Task: estimate the HSE06 on r²SCAN geometries result for an O atom (bonded to 1 In, 1 Ga and 1 Zn; 3.89 Å from the defect) at interstitial H (charge -1; as a hydroxyl; nearest metals Zn at 2.4 Å, In at 2.7 Å, In at 2.8 Å, Zn at 2.9 Å and In at 2.9 Å) in InGaZnO4 in a low-density amorphous state at 4.75 g/cm³ (remark: such values missed their lab check; a learned potential made the glass; metals trap two of the electrons, and in HSE06 such forms are almost never as stable as charge +1; includes a lasting rearrangement of the glass).
Answer: ¹⁷O C_Q 4.91 MHz